Relaxed structures from a DFT study of a Si vacancy near the interface of SiO2 on Si0.75Ge0.25(110) strained to Si

They can include metastable forms and reference structures, such as a clean host or a free molecule. Learned potentials proposed many of the starting structures, and made any amorphous part.

A periodic cell (Ge24H6O73Si127), relaxed in HSE06:
230
Lattice="10.8886 0 0 0 11.5491 0 -0.1192 0.8476 31.2664" pbc="T T T"
Si 1.502 0.367 0.647
Si 1.513 4.138 0.563
Si 7.973 6.131 0.645
Si 7.942 2.219 0.671
Si 2.869 6.084 0.698
Si 1.472 7.946 0.683
Si 2.735 9.929 0.74
Si 2.907 2.251 0.799
Si 8.068 9.989 0.814
Si 6.639 0.276 0.892
Si 6.693 4.191 0.865
Si 6.714 8.085 0.855
Si 0.007 0.372 2.524
Si 9.502 2.272 2.489
Si 0.023 4.191 2.48
Si 9.492 6.088 2.492
Ge 0.016 8.012 2.597
Si 9.546 9.992 2.615
Si 4.032 6.106 2.739
Si 4.001 9.97 2.722
Si 5.354 0.318 2.817
Si 4.056 2.25 2.811
Ge 5.418 4.189 2.842
Ge 5.4 8.053 2.812
Si 1.248 0.352 4.55
Si 8.179 2.276 4.503
Si 1.287 4.245 4.517
Si 8.204 6.118 4.53
Si 6.789 0.376 4.65
Si 2.678 6.121 4.636
Si 1.306 8.012 4.633
Ge 8.188 9.983 4.594
Ge 2.615 2.284 4.662
Si 6.862 4.203 4.698
Si 6.832 8.021 4.691
Ge 2.644 9.976 4.653
Si -0.014 0.333 6.516
Ge 9.499 2.269 6.517
Ge 0.01 4.269 6.546
Si 4.089 6.13 6.544
Si 9.496 6.178 6.507
Si 9.544 9.98 6.545
Si 5.44 0.352 6.582
Ge 4.047 2.309 6.628
Si 5.471 4.228 6.591
Si -0.012 8.056 6.573
Si 5.429 8.062 6.583
Si 4.077 9.982 6.577
Si 8.17 9.997 8.427
Ge 1.349 0.342 8.492
Si 6.791 0.355 8.489
Si 8.128 2.275 8.483
Si 6.775 4.188 8.525
Ge 8.115 6.159 8.472
Si 1.33 8.069 8.517
Si 6.772 8.127 8.515
Si 2.747 9.938 8.521
Si 2.646 2.341 8.568
Si 1.325 4.282 8.579
Ge 2.815 6.198 8.582
Si 10.832 0.311 10.443
Ge 5.363 0.405 10.418
Si 9.488 2.255 10.408
Si 9.468 9.955 10.367
Si 3.974 2.33 10.469
Ge 5.423 4.229 10.497
Si 10.787 4.212 10.488
Si -0.028 8.075 10.456
Si 4.079 9.948 10.47
Ge 9.359 6.209 10.572
Si 4.28 6.32 10.557
Si 5.74 8.296 10.623
Ge 7.801 9.69 12.092
Si 8.136 2.199 12.325
Si 1.323 4.141 12.349
Si 1.34 11.78 12.342
Si 6.741 11.845 12.348
Si 2.64 2.188 12.389
Ge 2.714 6.101 12.356
Si 1.299 8.031 12.402
Si 2.742 9.881 12.403
Si 6.753 4.105 12.465
Ge 7.823 6.251 12.643
Ge 9.528 2.161 14.237
Si 9.268 9.699 14.184
Ge 10.79 11.633 14.249
Si 4.016 2.07 14.287
Si 5.374 3.96 14.343
Si -0.007 4.117 14.277
Ge 4.109 5.991 14.346
Si 9.488 6.021 14.337
Si 5.68 7.764 14.261
Si 10.81 7.94 14.317
Si 4.198 9.731 14.273
Si 5.417 11.744 14.281
Si 1.441 4.037 16.128
Si 2.71 2.062 16.21
Si 6.731 4.013 16.246
Si 8.043 9.815 16.193
Si 1.338 11.689 16.222
Si 6.748 11.753 16.217
Ge 8.197 2.122 16.25
Si 2.71 5.975 16.261
Ge 8.088 5.971 16.254
Ge 1.281 7.922 16.324
Si 2.79 9.793 16.268
Si 6.686 7.918 16.39
Si 9.687 2.251 18.141
Si 0.205 4.127 18.068
Si 9.531 5.858 18.089
Si 9.389 9.91 18.105
Si 4.072 2.09 18.156
Si 5.433 4.01 18.201
Si 4.029 5.906 18.195
Si 10.648 7.922 18.229
Si -0.018 11.716 18.183
Si 5.433 11.725 18.167
Si 3.997 9.895 18.333
Si 5.275 7.864 18.354
H 3.17 2.077 19.344
O 8.672 2.662 19.377
O 8.622 5.409 19.393
O 6.403 3.987 19.542
O 1.068 4.259 19.481
O 8.496 10.101 19.483
O 6.389 11.687 19.509
O 3.119 5.903 19.562
O 0.847 11.506 19.566
O 3.113 10.214 19.7
O 6.073 7.609 19.792
Si 7.973 4.021 19.923
Si 1.911 5.28 20.42
Si 7.406 10.828 20.42
Si 0.281 7.885 20.503
Si 1.771 10.599 20.539
O 1.002 6.5 20.959
O 1.091 9.204 20.98
H 9.852 7.924 21.165
Si 6.107 8.146 21.31
O 6.661 9.663 21.259
O 8.239 4.017 21.492
O 8.056 11.862 21.48
O 2.483 4.492 21.693
O 1.949 11.438 21.9
O 4.635 8.192 21.995
O 6.98 7.177 22.288
O 3.057 2.075 22.567
O 4.935 3.929 22.574
Si 3.34 3.653 22.742
Si 8.705 4.541 22.926
Si 7.686 0.79 22.98
O 6.587 1.964 23.012
O 9.164 6.101 22.974
Si 2.056 0.94 23.125
O 9.951 3.674 23.448
Si 8.104 7.226 23.47
O 0.679 1.633 23.624
Si 6.071 3.37 23.597
Si 4.459 8.31 23.6
O 8.43 8.818 23.637
O 7.015 11.107 23.744
O 9.012 1.234 23.761
O 7.353 4.335 23.812
O 3.234 9.271 23.967
Si 10.19 2.246 24.174
O 4.103 6.85 24.219
O 5.843 8.869 24.24
O 2.932 4.017 24.274
Si 7.245 9.667 24.388
O 2.67 11.748 24.429
H 0.402 9.153 24.831
O 0.806 10.02 24.82
O 5.338 3.243 25.044
O 7.858 6.815 25.039
Si 2.399 10.241 24.955
Si 3.898 3.783 25.559
O 10.096 2.508 25.782
Si 3.612 6.689 25.756
O 2.014 6.959 25.884
O 7.618 9.905 25.94
O 10.304 7.154 26.142
O 9.093 4.876 26.346
O 4.008 5.221 26.301
Si 8.828 6.468 26.291
H 6.697 12.246 26.426
O 3.27 2.682 26.539
O 2.892 10.01 26.486
O 4.385 7.829 26.587
Si 9.478 3.432 26.961
Si 0.813 7.048 26.959
Si 6.797 10.885 26.953
O 5.338 10.265 27.155
Si 4.099 9.269 27.268
O 8.145 7.04 27.636
O 8.147 2.82 27.664
O 1.403 1.321 27.831
O 0.882 5.785 27.932
O 1.006 8.326 27.914
Si 2.671 2.301 27.974
O 10.511 3.589 28.2
O 7.51 10.902 28.4
O 9.892 12.052 28.569
O 2.194 3.655 28.727
O 9.695 9.457 28.749
Si 0.806 4.474 28.841
O 3.886 8.907 28.834
O 3.769 1.529 28.876
Si 7.477 3.389 29.026
O 7.4 4.984 28.957
Si 7.443 6.58 29.01
Si 0.559 12.143 28.993
O 5.954 2.881 29.118
O 5.939 7.175 29.105
Si 0.368 9.208 29.088
Si 8.94 10.846 29.094
O 1.128 10.636 29.158
Si 4.783 8.027 29.86
Si 4.816 2.116 29.953
O 8.327 2.962 30.35
O 8.328 7.021 30.308
O 0.676 1.352 30.421
O 0.562 4.868 30.392
O 0.496 8.552 30.556
O 3.793 7.038 30.678
O 8.819 10.96 30.692
O 5.523 0.965 30.834
O 4.003 3.105 30.94
O 5.527 9.045 30.868
H 3.561 10.793 30.868
H 5.59 5.077 31.023

A periodic cell (Ge48H12O146Si255, charge +1, net moment 1 μB), relaxed in HSE06:
461
Lattice="10.8886 11.5491 0 -10.8886 11.5491 0 -0.1192 0.8476 31.2664" pbc="T T T"
Si 1.518 4.1 0.558
Si -2.912 6.09 0.638
Si -9.379 11.877 0.64
Si 1.508 11.877 0.644
Si 1.517 15.648 0.552
Si -2.915 17.639 0.642
Si 2.872 6.043 0.693
Si 1.481 7.909 0.672
Si -8.15 9.887 0.723
Si 2.741 9.89 0.733
Si -2.944 13.723 0.657
Si 7.946 13.725 0.654
Si 2.868 17.594 0.68
Si 1.474 19.458 0.66
Si -4.173 8.042 0.849
Si -2.818 9.947 0.812
Si 8.073 9.95 0.807
Si -7.977 13.76 0.793
Si 2.91 13.761 0.791
Si 6.718 8.045 0.856
Si -4.251 11.781 0.871
Si 6.639 11.783 0.869
Si -4.192 15.696 0.855
Si 6.697 15.697 0.851
Si 0.012 0.316 2.514
Si -1.379 2.217 2.471
Si 0.029 4.136 2.467
Si -1.385 6.035 2.473
Si 0.011 11.86 2.521
Si -1.381 13.76 2.472
Si 0.025 15.68 2.458
Si -1.385 17.582 2.467
Ge 0.025 7.961 2.585
Si -1.341 9.933 2.622
Ge 0.021 19.511 2.574
Si -1.338 21.487 2.609
Si 4.038 6.054 2.73
Si -6.888 9.912 2.706
Si 4.003 9.918 2.718
Si 4.037 17.603 2.714
Ge -5.484 8.001 2.805
Ge 5.4 8.004 2.81
Si -5.533 11.805 2.799
Si 5.359 11.812 2.799
Si -6.826 13.739 2.802
Si 4.06 13.741 2.8
Ge -5.472 15.681 2.828
Ge 5.417 15.684 2.824
Si 1.296 4.176 4.499
Si -2.672 6.055 4.502
Si -9.639 11.832 4.54
Si -2.716 13.747 4.474
Si 8.181 13.764 4.477
Si 1.293 15.721 4.484
Si -2.683 17.601 4.488
Si 2.679 6.059 4.621
Si 1.311 7.952 4.625
Ge -8.236 9.913 4.642
Ge -2.689 9.911 4.608
Ge 8.193 9.921 4.584
Si -4.091 11.845 4.626
Si 1.244 11.826 4.553
Si 6.801 11.86 4.625
Ge -8.269 13.762 4.649
Ge 2.615 13.758 4.647
Si 2.676 17.605 4.6
Si 1.311 19.501 4.607
Si -4.051 7.953 4.68
Si 6.841 7.957 4.679
Ge 2.654 9.911 4.654
Si -4.019 15.683 4.675
Si 6.872 15.693 4.67
Si -1.378 17.649 6.442
Si -0.024 0.262 6.5
Ge -1.396 2.195 6.49
Ge 0.017 4.182 6.52
Si -1.377 6.102 6.473
Si 4.099 6.055 6.521
Si -0.018 11.788 6.525
Ge -1.406 13.715 6.485
Ge -0.018 15.707 6.483
Si 4.089 17.601 6.497
Si -0.017 19.542 6.537
Si -1.354 21.458 6.542
Si -5.448 7.98 6.572
Si -0.006 7.986 6.566
Si 5.442 7.983 6.572
Si -6.796 9.908 6.563
Si -1.362 9.892 6.59
Si 4.099 9.911 6.575
Si -5.422 11.813 6.562
Si 5.465 11.824 6.56
Ge -6.814 13.756 6.599
Ge 4.078 13.772 6.59
Si -5.418 15.695 6.561
Si 5.477 15.706 6.556
Ge -2.76 6.072 8.421
Si 8.166 9.92 8.437
Ge -2.777 17.62 8.375
Si 1.384 4.145 8.517
Ge 2.803 6.106 8.536
Si -4.138 8.014 8.525
Si 1.361 8.006 8.496
Si 6.777 8.041 8.516
Si -8.14 9.886 8.496
Si -2.738 9.901 8.497
Si 2.784 9.86 8.527
Ge -9.562 11.808 8.478
Si -4.093 11.817 8.489
Ge 1.372 11.809 8.49
Si 6.798 11.83 8.482
Si -2.759 13.738 8.462
Si -8.197 13.769 8.54
Si 2.695 13.783 8.529
Si 8.132 13.752 8.461
Si -4.108 15.65 8.49
Si 1.331 15.675 8.467
Si 6.778 15.662 8.49
Ge 2.724 17.61 8.464
Si 1.351 19.56 8.454
Ge -1.319 17.645 10.312
Si -1.403 2.184 10.387
Si -0.005 4.088 10.412
Ge -1.341 6.063 10.397
Si 0.024 8.023 10.438
Si -1.375 9.9 10.413
Ge -5.484 11.825 10.44
Si -0.029 11.814 10.441
Si 10.811 11.795 10.442
Ge 5.386 11.852 10.423
Si -1.402 13.733 10.385
Si -0.008 15.618 10.409
Ge -5.484 15.687 10.442
Si 4.079 17.648 10.423
Si 0.035 19.598 10.404
Si -1.44 21.412 10.39
Si 4.227 6.202 10.517
Si -5.457 7.996 10.476
Si -6.854 9.869 10.467
Si 4.101 9.856 10.508
Si -6.892 13.754 10.467
Si 3.993 13.783 10.459
Ge 5.417 15.686 10.451
Si 5.694 8.114 10.602
Ge 7.87 9.599 12.216
Si 1.335 4.114 12.34
Si -9.574 11.786 12.341
Si -2.743 13.747 12.317
Si 8.12 13.673 12.302
Si 1.313 15.661 12.346
Ge -2.63 17.463 12.33
Ge 2.675 17.621 12.342
Ge -2.759 6.027 12.376
Ge 2.706 6.088 12.35
Si -4.147 7.981 12.431
Si 1.314 8.026 12.408
Si -8.189 9.9 12.407
Ge -2.729 9.898 12.383
Si 2.725 9.895 12.424
Si 6.733 11.745 12.378
Si -4.123 11.841 12.399
Si 1.351 11.8 12.355
Si -8.234 13.726 12.386
Si 2.669 13.738 12.39
Si -4.16 15.64 12.409
Si 6.776 15.6 12.403
Si 1.3 19.571 12.389
Ge -1.38 2.2 14.223
Si 0.008 4.145 14.276
Si -1.363 6.052 14.295
Ge 4.114 6.079 14.329
Si -0.03 7.969 14.347
Si -5.481 11.821 14.315
Ge 0.02 11.764 14.344
Si 5.404 11.817 14.316
Si -6.854 13.706 14.286
Si 4.047 13.719 14.291
Ge -1.372 13.75 14.252
Si -5.489 15.613 14.341
Si 5.417 15.614 14.316
Si -0.012 15.691 14.275
Si -1.381 17.64 14.335
Ge 4.095 17.612 14.322
Si -0.046 19.538 14.327
Si -1.577 21.296 14.255
Ge -0.092 23.251 14.27
Si -5.468 8.032 14.386
Si -6.868 9.913 14.376
Si -1.408 9.853 14.371
Si 4.024 9.919 14.402
Si 5.426 8.052 14.478
Si 1.451 4.09 16.133
Si 1.44 15.654 16.141
Ge -2.819 6.049 16.182
Si 8.048 9.888 16.233
Si -4.143 11.814 16.242
Si 6.745 11.818 16.24
Si -8.161 13.684 16.22
Si 2.764 13.718 16.242
Ge 8.194 13.735 16.248
Si 6.734 15.631 16.245
Ge -2.853 17.602 16.203
Si 2.725 6.033 16.265
Si -2.82 9.898 16.251
Si -9.603 11.803 16.271
Si 1.347 11.849 16.335
Ge -2.694 13.728 16.269
Si -4.16 15.617 16.258
Si 2.712 17.586 16.251
Si -4.209 8.011 16.383
Ge 1.293 7.965 16.361
Si -8.202 9.917 16.355
Si 2.696 9.918 16.383
Ge 1.277 19.52 16.351
Si 6.664 8.017 16.453
Si -1.378 5.934 18.039
Si -1.39 17.475 18.043
Si 0.186 4.193 18.055
Si 0.178 15.74 18.066
Si -1.497 21.518 18.141
Si -1.226 2.324 18.154
Si 4.025 5.97 18.207
Si -0.243 7.971 18.246
Si -1.492 9.97 18.163
Si -5.456 11.782 18.191
Si 5.438 11.789 18.198
Si -6.812 13.699 18.171
Si 4.104 13.726 18.19
Si -1.224 13.867 18.178
Si -5.471 15.627 18.216
Si 5.439 15.648 18.211
Si 4.025 17.526 18.191
Si -0.256 19.517 18.238
Si -0.051 23.354 18.231
Si -0.041 11.806 18.258
Si -5.621 7.938 18.358
Si 5.264 7.93 18.407
Si -6.911 9.966 18.361
Si 3.987 9.969 18.385
O -2.297 5.493 19.336
H -7.729 13.691 19.348
O -2.33 17.032 19.324
H 3.181 13.719 19.361
O -2.26 14.29 19.385
O 8.628 14.297 19.362
O 1.035 4.329 19.473
O -2.378 10.124 19.545
O 8.491 10.115 19.515
O -4.481 11.724 19.514
O 6.409 11.735 19.524
O 1.036 15.889 19.476
O 3.105 17.505 19.549
O 3.098 5.952 19.56
O -10.033 11.584 19.582
O 0.843 11.578 19.622
O -4.521 15.603 19.567
O 6.385 15.644 19.564
O -7.775 10.275 19.738
O -4.817 7.68 19.789
O 6.053 7.651 19.837
O 3.119 10.293 19.757
Si -2.928 4.119 19.917
Si -2.947 15.657 19.922
Si 1.898 5.322 20.426
Si 7.408 10.864 20.446
Si 1.907 16.882 20.423
Si 0.274 7.92 20.524
Si -3.484 10.867 20.451
Si 0.269 19.475 20.516
Si -9.129 10.657 20.558
Si 1.763 10.651 20.583
O 1.003 6.542 20.986
O 1.082 9.246 20.982
O 1.016 18.107 20.979
O 1.059 20.813 20.965
H -1.043 7.962 21.183
H -1.049 19.5 21.173
Si -4.789 8.193 21.32
O -4.253 9.717 21.283
O 6.646 9.714 21.284
Si 6.092 8.198 21.352
O -2.618 4.121 21.473
O -2.834 11.906 21.498
O 8.076 11.892 21.494
O -2.64 15.688 21.479
O 2.479 4.505 21.675
O 2.485 16.064 21.673
O -8.951 11.474 21.926
O -6.263 8.219 21.998
O 4.618 8.251 22.027
O 1.938 11.459 21.957
O -3.902 7.224 22.284
O -3.92 18.776 22.322
O -7.814 13.65 22.579
O 3.065 13.651 22.573
O -5.955 15.522 22.57
O 4.935 15.513 22.561
Si -7.548 15.233 22.739
Si 3.341 15.233 22.734
Si -2.176 4.599 22.93
Si -2.184 16.154 22.935
O -1.715 6.157 22.995
Si -3.203 12.383 22.999
Si 7.697 12.381 22.99
O -4.29 13.567 23.008
O 6.609 13.563 22.989
O -1.721 17.712 23.006
Si -8.824 12.526 23.146
Si 2.062 12.53 23.159
O -0.942 3.714 23.447
O -0.95 15.263 23.441
Si -2.789 7.275 23.48
Si -2.794 18.827 23.503
O 0.693 1.688 23.629
Si -6.441 8.339 23.604
Si 4.443 8.359 23.633
O 0.687 13.24 23.632
Si -4.82 14.967 23.596
Si 6.074 14.959 23.584
O -2.472 8.867 23.65
O -2.473 20.418 23.669
O -3.54 4.384 23.795
O -3.882 11.159 23.766
O 7.012 11.162 23.762
O -1.868 12.818 23.766
O 9.027 12.817 23.764
O -3.542 15.937 23.807
O -7.673 9.291 23.972
O 3.211 9.307 24.007
Si -0.691 2.288 24.174
O 4.105 6.886 24.23
O -5.061 8.914 24.239
Si -0.698 13.84 24.173
O 4.108 18.422 24.215
O 2.929 4.053 24.269
O 5.826 8.93 24.267
O 2.933 15.598 24.266
Si -3.66 9.712 24.401
Si 7.232 9.723 24.414
O -8.218 11.774 24.447
O 2.668 11.795 24.471
O 0.798 21.606 24.838
H 0.383 9.216 24.89
O 0.795 10.079 24.873
H 0.385 20.744 24.867
O -3.044 6.851 25.043
Si -8.495 10.265 24.968
Si 2.39 10.287 24.998
O -5.554 14.827 25.04
O 5.338 14.813 25.027
O -3.047 18.402 25.063
Si 3.899 15.348 25.551
Si -6.997 15.355 25.557
O -0.779 2.538 25.78
Si 3.602 6.707 25.761
O -0.784 14.09 25.779
Si 3.615 18.249 25.751
O 2.001 6.96 25.872
O 2.014 18.506 25.872
O -3.29 9.935 25.955
O 7.604 9.96 25.965
O -0.594 7.161 26.145
O -0.586 18.705 26.141
O -1.815 4.888 26.339
O 4.002 5.239 26.306
Si -2.073 6.482 26.288
O -1.814 16.439 26.347
O 4.016 16.783 26.297
Si -2.066 18.032 26.299
O -7.997 10.025 26.496
O 2.891 10.049 26.525
H -4.214 12.266 26.48
H 6.644 12.275 26.486
O -7.626 14.244 26.525
O 3.268 14.242 26.525
O -6.507 7.842 26.584
O 4.36 7.848 26.601
Si 0.816 18.594 26.949
Si -1.417 3.448 26.956
Si 0.807 7.048 26.953
Si -4.105 10.899 26.987
Si 6.776 10.911 26.996
Si -1.418 14.997 26.959
O -5.56 10.271 27.196
O 5.335 10.259 27.215
Si -6.798 9.273 27.28
Si 4.083 9.279 27.301
O -2.754 7.042 27.638
O 8.146 14.363 27.648
O -2.743 14.365 27.652
O -2.74 18.596 27.65
O -9.488 12.867 27.822
O 1.401 12.864 27.825
O 0.882 5.79 27.933
O 1.014 8.328 27.903
O 0.889 17.334 27.926
O 1.014 19.874 27.898
Si -8.22 13.85 27.959
Si 2.67 13.846 27.957
O -0.389 3.602 28.199
O -0.385 15.146 28.198
O -3.379 10.895 28.429
O 7.507 10.919 28.435
O -0.996 12.041 28.576
O 9.894 12.049 28.574
O 2.19 3.651 28.72
O -1.188 9.444 28.747
O 2.193 15.196 28.718
O -1.19 21.001 28.732
Si 0.805 4.474 28.836
O -7.016 8.888 28.842
Si 0.809 16.02 28.831
O 3.867 8.889 28.862
O -7.12 13.069 28.854
O 3.77 13.065 28.853
O -3.485 4.966 28.952
Si -3.451 6.563 29.004
Si -10.324 12.135 28.986
Si 0.564 12.133 28.99
Si -3.412 14.923 29.017
Si 7.478 14.92 29.014
O -3.488 16.519 28.955
Si -3.45 18.115 29.01
O -4.958 7.149 29.098
Si 0.374 9.198 29.083
Si -1.94 10.831 29.104
Si 8.95 10.839 29.1
O -4.933 14.414 29.112
O 5.956 14.412 29.11
O -4.957 18.705 29.102
Si 0.37 20.749 29.073
O 1.132 10.626 29.162
O 1.131 22.176 29.153
Si -6.114 7.996 29.853
Si 4.776 7.997 29.865
Si -6.071 13.64 29.937
Si 4.818 13.639 29.936
O -2.564 7 30.302
O -2.561 14.485 30.337
O 8.329 14.482 30.334
O -2.564 18.551 30.309
O 0.564 4.853 30.391
O -10.202 12.886 30.417
O 0.683 12.884 30.421
O 0.564 16.401 30.384
O 0.505 8.526 30.544
O 0.495 20.078 30.535
O 3.796 6.992 30.677
O -2.045 10.929 30.707
O 8.849 10.926 30.703
O 3.787 18.543 30.659
O -5.365 12.48 30.811
O 5.525 12.48 30.811
O -5.371 9.002 30.874
O 5.521 9.005 30.881
H -7.317 10.757 30.857
H 3.576 10.759 30.87
O -6.882 14.619 30.936
O 4.004 14.617 30.933
H -5.293 16.582 31.013
H 5.597 16.585 31.007
